First-principles data

1. Li4PdCd [Cmcm]: r²SCAN heat of formation -0.27 eV/atom
2. Sr3Mn2UO9 [P-3m1]: r2SCAN+U heat of formation -2.91 eV/atom
3. KAgMnBr6 [P312]: r2SCAN+U+rVV10 heat of formation -0.89 eV/atom
4. K3CmSb2O6 [P-3m1]: r²SCAN heat of formation -2.10 eV/atom
5. Pd6InTe2 [P-62m]: r²SCAN heat of formation -0.35 eV/atom
6. CsK2Mn3(P2O7)2Cl [P2/c]: r2SCAN+U heat of formation -2.49 eV/atom
7. La3ScAs5 [P6_3/mcm]: r²SCAN heat of formation -1.49 eV/atom
8. Zr5Co2In4 [Pbam]: r²SCAN heat of formation -0.43 eV/atom
9. Au2RuCl6 [C2/c]: r2SCAN+rVV10 heat of formation -0.54 eV/atom
10. C8H18N4O5 [C2]: r2SCAN+rVV10 heat of formation -0.35 eV/atom
11. Rb2Sc2USe6 [C2/m]: r2SCAN+rVV10 heat of formation -1.79 eV/atom
12. NiCo5Se8 [F-43m]: r²SCAN heat of formation -0.34 eV/atom
13. Ba2YTaO6 [Fm-3m]: r²SCAN heat of formation -3.48 eV/atom
14. CaMnAgP [P4/nmm]: r²SCAN heat of formation -0.65 eV/atom
15. Hf3Ni4Ge2Si2 [Immm]: r²SCAN heat of formation -0.81 eV/atom
16. Cs2KThAt6 [P4/mmm]: r2SCAN+rVV10 heat of formation -1.22 eV/atom
17. A7 P: r2SCAN+rVV10 heat of formation 0.05 eV/atom; vs expt.: P (red, triclinic): formation enthalpy = -17.6 kJ/mol (298 K)
18. ZrNbMo2 [P4/mmm]: r²SCAN heat of formation -0.01 eV/atom
19. CeCo9Si4 [I4/mcm]: r²SCAN heat of formation -0.39 eV/atom
20. NbSi [P2_13]: r²SCAN heat of formation -0.47 eV/atom
21. RbAg2Zn2Br7 [R32]: r2SCAN+rVV10 heat of formation -0.85 eV/atom
22. Cs5Rb3F8 [R-3m]: r²SCAN heat of formation -2.85 eV/atom
23. LaPd4Ga2 [P4_2/mnm]: r²SCAN heat of formation -0.78 eV/atom
24. Na4CaU3N8 [R-3m]: r²SCAN heat of formation -1.18 eV/atom